First-principles data

amorphous SiO2 between Ru(0001) electrodes with 1.1 more O per nm², Si atom (bonded to 3 O at 1.60 to 1.62 Å and 1 F at 1.61 Å; bonded to the added F; 2.9 Å into the amorphous SiO2 from the electrode's outer plane) at F on O's site (2.4 Å into the amorphous SiO2 from the electrode's outer plane) in a stack / LAK ΔSCF on r2SCAN geometries (remark: atoms' shifts narrowly missed their lab check; one small model of the interface; the shift's zero is unsure by a few tenths of an eV; the frozen core made Si's shifts 12% too large in test molecules) / core-level Si 2p binding-energy shift (relative to the mean line 3 to 5.5 Å from the metal in the amorphous SiO2 without the defect) -0.34 eV
gaseous MoO(OH)2I2 / ωB97X-D3(BJ) / dipole moment 1.99 D
a-InGaZnO$_4$ with OH coverage of 6.9 nm⁻², O atom (bonded to Mo; accepting an H bond from O) of intact adsorbed MoO2Cl2, coverage 0.86 per nm² / PBEsol ΔSCF on r2SCAN+rVV10 geometries (remark: its lab check passed, but had no case like this; one small patch, and a learned potential made the glass; the surface is metastable, as it has a lower form; partly dissociated, with a bond stretched by over 18%; at best metastable, as a reacted form is lower; a bond of the surface opens) / core-level O 1s binding energy (from the vacuum level of the adsorbate-free surface, calibrated to one measured line) 535.64 eV / core-level O 1s binding-energy shift (relative to the substrate's own line) 1.00 eV
otherwise H-passivated Si(001)-2×1 surface with non-rebonded SB steps, reaction GaCl3(g) → GaCl2* + Cl* (dissociative adsorption) at two neighbouring atoms of a step's edge (bare Si and bare Si), 4.73 nm² cell / r2SCAN+rVV10 / length of the new Ga-Si bond in the product 2.40 Å / length of the new Cl-Si bond in the product 2.08 Å
gas-phase reaction Rh(acac)3 + H2 → RhH(acac)2 + Hacac, acac: acetylacetonato / ωB97M(2)//PBE0-D3(BJ) (remark: not checked against measurements) / reaction enthalpy at 298 K 76.1 kJ/mol
Ir(111) + adatom, reaction IrCl2(CO)3* → IrCl2(CO)3(g) at the added Ir atom (originally bonded to 3 Ir), 1.59 nm² cell / RPBE//r2SCAN+rVV10 (remark: not checked against measurements; a state may be metastable) / desorption energy of the etch product 2.15 eV
amorphous mixed oxide of indium, gallium and zinc in the atomic proportions 3:1:1, O atom (bonded to 4 In; 3.12 Å from the defect) at an O vacancy holding two H (charge +2; as one H on metal and a hydroxyl; the missing O was bonded to 1 In and 3 Zn; nearest metals In at 2.0 Å, Zn at 2.1 Å, Zn at 2.3 Å, Zn at 2.8 Å and Zn at 3.1 Å) / LAK on r2SCAN geometries (remark: such values missed their lab check; a learned potential made the glass) / quadrupole coupling C_Q of ¹⁷O -2.40 MHz
H interstitial in amorphous In-Zn-O (In:Zn = 2:1), mean over 4 sites with 2 Zn around the site, Fermi level at the conduction band minimum, against ½H2 / HSE06 hybrid DFT (remark: a learned potential made the glass; not checked against measurements; some of its traps are shallow in r2SCAN, and may ionise in a larger cell) / formation energy (charge -1, counting only the hydride at -1) 1.13 eV